Calculated properties

DFT-PBEsol gives MgCdB4 [Pmmm] a density of states within about 0.4 eV of the Fermi level of 0.212 states/eV per atom and an energy of mixing from MgB2 and CdB2 in the P6/mmm structure of 4.864 meV/atom.
DFT-PBEsol gives Pd6AgAu3Sb2 [Cm] a density of states within about 0.4 eV of the Fermi level of 0.430 states/eV per atom, a shear modulus (Hill average) of 31.86 GPa, a Young's modulus (Hill average) of 89.69 GPa, a Poisson's ratio (Hill average) of 0.408, a longitudinal speed of sound in a polycrystal of 3.907 km/s and a transverse speed of sound in a polycrystal of 1.543 km/s.
mBEEF predicts that Ca3InPd4 [Im-3m] has a density of states within about 0.4 eV of the Fermi level of 0.360 states/eV per atom and an energy of mixing from CaPd and InPd in the Pm-3m structure of -18.77 meV/atom.
DFT (LDA) gives Fe2Pt2Ga [C2/m] a density of states within about 0.4 eV of the Fermi level of 0.862 states/eV per atom, a spin polarisation near the Fermi level of -39.80 % and a largest spin moment on one atom of 2.503 μB.
DFT-HSE06 predicts that Pb7Ge4Si [P3m1] (lattice parameters set to Sn7Ge4Si values) has a density of states within about 0.4 eV of the Fermi level of 0.161 states/eV per atom.
DFT-PBEsol predicts that Ga3NPAs [Cm] has a density of states within about 0.4 eV of the Fermi level of 0.034 states/eV per atom.
OFR2 predicts that BaSrMg4Ag6 [P6/mmm] has a density of states within about 0.4 eV of the Fermi level of 0.469 states/eV per atom.
r²SCAN-L predicts that CaAg5 [F-43m] has a density of states within about 0.4 eV of the Fermi level of 0.402 states/eV per atom.
rVV10 predicts that TaPt2Se2S3Te [Cm] has a density of states within about 0.4 eV of the Fermi level of 0.328 states/eV per atom, a shear modulus (Hill average) of 24.55 GPa, a Young's modulus (Hill average) of 61.89 GPa, a highest zone-centre vibration of the computed cell of 358.7 cm⁻¹, an energy of mixing from TaPt2Se5Te and TaPt2S5Te in the Cm structure of -31.20 meV/atom and a Poisson's ratio (Hill average) of 0.260.
r²SCAN+rVV10 predicts that CuPbSeTe [Pmc21] (on the lattice of SnPbSeTe) has a density of states within about 0.4 eV of the Fermi level of 0.728 states/eV per atom and a highest zone-centre vibration of the computed cell of 221.4 cm⁻¹.
DFT-r2SCAN predicts that MoAuSe4 [P2/m] has a density of states within about 0.4 eV of the Fermi level of 0.469 states/eV per atom and a highest zone-centre vibration of the computed cell of 259.6 cm⁻¹.
DFT-r2SCAN gives Pd2InGa [Cmmm] a density of states within about 0.4 eV of the Fermi level of 0.335 states/eV per atom and a highest zone-centre vibration of the computed cell of 188.0 cm⁻¹.
DFT-r2SCAN predicts that Pd5PtAg2 [Immm] has a density of states within about 0.4 eV of the Fermi level of 0.969 states/eV per atom, a highest zone-centre vibration of the computed cell of 221.8 cm⁻¹ and an energy of mixing from Pd3Ag and Pt3Ag in the Cmmm structure of -17.43 meV/atom.
DFT (LDA) predicts that Sc6N3S2O [C2/m] has a density of states within about 0.4 eV of the Fermi level of 0.306 states/eV per atom.
SG4 predicts that Sr2Rh3Zn [R-3m] has a density of states within about 0.4 eV of the Fermi level of 0.920 states/eV per atom.
DFT (LDA) gives K4GaB3C4 [Imm2] a density of states within about 0.4 eV of the Fermi level of 0.157 states/eV per atom.
DFT-r2SCAN predicts that ScTaGa [P4/nmm] has a density of states within about 0.4 eV of the Fermi level of 0.582 states/eV per atom.
DFT (LDA) gives HfNb2N3 [P-6m2] a density of states within about 0.4 eV of the Fermi level of 0.276 states/eV per atom.
DFT-r2SCAN predicts that Ba2Co3IrAs4 [C222] has a density of states within about 0.4 eV of the Fermi level of 0.575 states/eV per atom, a spin polarisation near the Fermi level of 18.29 %, a highest zone-centre vibration of the computed cell of 285.3 cm⁻¹ and a largest spin moment on one atom of 0.872 μB.
EV93 predicts that TaSnS2Se2 [C2/m] has a density of states within about 0.4 eV of the Fermi level of 0.308 states/eV per atom.
DFT-r2SCAN gives Co2NiSi3P6 [C2] a density of states within about 0.4 eV of the Fermi level of 0.461 states/eV per atom, a highest zone-centre vibration of the computed cell of 524.8 cm⁻¹ and an energy of mixing from NiSiP2 and CoSiP2 in the P-4m2 structure of 2.555 meV/atom.
DFT-PBEsol gives MgTi5Al2 [Cmmm] a density of states within about 0.4 eV of the Fermi level of 1.072 states/eV per atom, a shear modulus (Hill average) of 51.85 GPa, a Young's modulus (Hill average) of 133.6 GPa, a highest zone-centre vibration of the computed cell of 332.2 cm⁻¹, an energy of mixing from Ti3Al and Mg3Al in the I4/mmm structure of 49.21 meV/atom and a Poisson's ratio (Hill average) of 0.288.
WC gives Si3C [P3m1] (P = 6 GPa) a density of states within about 0.4 eV of the Fermi level of 0.217 states/eV per atom.
DFT-HSE06 predicts that SrGaB2O6 [R-3] has a density of states within about 0.4 eV of the Fermi level of 0.418 states/eV per atom.